Simulation summary

Within DFT-LDA, TaWSSe3 (P3m1) is found to have a density of states within about 0.4 eV of the Fermi level of 0.362 states/eV per atom.